{"compound": "Al₂B₂NP₃", "space_group": "#156", "system": "+0.5% axial strain in the [112̄0] direction", "method": "AM05", "density of states within about 0.2 eV of the Fermi level [states/eV per atom]": 0.079}